Crystal, Space group, System, Theory, Remark, Result, experiment
MnFeCo2Ni4, #25, uniaxial [100] strain of +2%, DFT-r2SCAN, -, D(E) averaged from about 0.2 eV below to about 0.2 eV above EF 0.696 states/eV per atom; near-EF spin polarization -58.95 %; highest spin magnetic moment among all atomic sites 3.491 μ_B, -
TaW7, #10, -, DFT-PBEsol, -, lattice parameter a 2.743 angstrom; b-axis lattice constant 8.954 angstrom; lattice parameter c 5.248 angstrom; theoretical density 19.21 g cm⁻³; nearest-neighbor distance averaged over all atoms 2.726 angstrom; angle between the a and c axes of the conventional cell 100.1 degrees, -
ZnSnO2, #99, under 1 GPa, r2SCAN+rVV10, -, conduction-band effective mass 0.48 m_e, -
GaAl2N3, #71, uniaxial [100] strain of +1.6%, DFT-r2SCAN, doubtful, conduction-band effective mass 0.39 m_e, -
LuScSi2O7, #5, -, MACE-MPA-0 (machine-learned potential), -, bulk modulus B0 153 GPa, -
W2SSeTe2, #156, "ε_biax = +3% in the (0001) plane, all other strains zero", rev-vdW-DF2, without LO-TO splitting, highest optical phonon frequency at Γ 366 1/cm, -
SnSi2C3, #8, -, PET-OMat-S (machine-learned potential), -, GH 130.7 GPa; Young's modulus E in the Hill approximation 312.4 GPa, -
ZrNb2RuSi4, #6, -, PET-OMAD-S (machine-learned potential), -, lowest ω_opt(Γ) (< 0 if imaginary) 127.1 1/cm, -
ZrCoSi2, #123, -, DFT-PBE, without LO-TO splitting, highest optical phonon frequency at Γ 376 1/cm, -
CuPt-ordered InAlP2, R3m, +1.5% uniaxial strain along [11-20], DFT-PBE, -, mean strain normal to the load axis -0.386 %, -
In2PAs, #122, (100) plane strained biaxially by +0.8%, GFN1-xTB (tight binding), -, strain energy Es 0.657 meV per atom; avg. in-plane stress (+ = tension) 0.481 GPa, -
WTi3O8, C222, -, DFT-PBE, -, magnetic moment 0.12 μB/atom, -
Hf3NbN4, #12, (010) plane strained biaxially by +1.2%, DFT-PBEsol, -, lattice parameter a 10.57 angstrom; b-axis lattice constant 3.128 angstrom; lattice parameter c 5.583 angstrom; theoretical density 12.52 g cm⁻³; nearest-neighbor distance averaged over all atoms 2.226 angstrom; smallest first-neighbour distance of nitrogen 2.215 angstrom, -
CsCl-type RuSi, Pm-3m, -, SCAN, -, D(E) averaged from about 0.2 eV below to about 0.2 eV above EF 0.111 states/eV per atom; relative energy E_rel (reference: P213 structure) -47.61 meV per atom, -
HfMo2N3, #187, -, DFT-PBE, -, formation energy -0.65 eV atom⁻¹, -
AlTaO4, #119, -, DFT (LDA), -, bulk modulus B0 201 GPa, -
RuNbO4, #119, -, DFT-HSE06, -, calculated E_gap 0.00 eV, -
Al4TeSe2S, #160, -, DFT (LDA), -, formation energy -0.62 eV atom⁻¹, -
Sr2HfFeO6, #225, -, SevenNet-0 (machine-learned potential), without LO-TO splitting, highest optical phonon frequency at Γ 679 1/cm, -
ZrS2, #225, -, GFN1-xTB (tight binding), -, V/N 20.4 A^3/atom, -
BiSbTe3, #62, -, DFT-PBE, -, hole effective mass mh* harmonically averaged over directions 0.169 m_e, "BiSbTe3 (R-3m): hole mass 0.14 m_e (single crystal, cyclotron mass, p-type metallic sample, Shubnikov-de Haas oscillations)"
LaCuOTe, #129, -, DFT-PBE, doubtful, average high-frequency dielectric constant 9.203; mean long-wavelength refractive index 3.034, -
PbGeC2, #115, uniaxial [110] strain of -2%, PET-OMat-S (machine-learned potential), -, strain energy Es 2.841 meV per atom; uniaxial normal stress (compression negative) -2.961 GPa, -
AlInO3, #161, (0001) plane strained biaxially by +0.8%, DFT-PBEsol, -, V/N 10.3 A^3/atom, -
Zr2AgNi, #123, -, PET-OMat-S (machine-learned potential), -, lowest ω_opt(Γ) (< 0 if imaginary) 95.38 1/cm, -
RbAuSe, #63, -, DFT-PBEsol, -, calculated E_gap 1.67 eV, -
ZrSiS, P4/nmm, +1% biaxial strain in the (001) plane, DFT-r2SCAN, -, lowest ω_opt(Γ) (< 0 if imaginary) 130.1 1/cm, -
Pd4GeSi3, P21/m, -, TPSS, -, V/N 15.0 A^3/atom, -
GeBi2SeTe3, -, sheet, DFT-r2SCAN, doubtful, ionization energy 4.69 eV, -
rock-salt PbTe, #225, -, PBE0, -, calculated E_gap 1.70 eV, band gap 0.32 eV (direct)
LuPtSn, #189, (0001) plane strained biaxially by +3%, DFT-r2SCAN, -, lattice parameter a 7.629 angstrom; lattice parameter c 3.783 angstrom; theoretical density 12.77 g cm⁻³; nearest-neighbor distance averaged over all atoms 2.865 angstrom; smallest first-neighbour distance of lutetium 3.006 angstrom; distance from lutetium to the furthest atom in its first coordination sphere 3.279 angstrom, "unstrained LuPtSn (Fe2P type, P-62m): a = 7.382, c = 3.902 Å"
Ga7AlP8, #115, (001) plane strained biaxially by -2.4%, MACE-MPA-0 (machine-learned potential), -, V/N 20.3 A^3/atom, -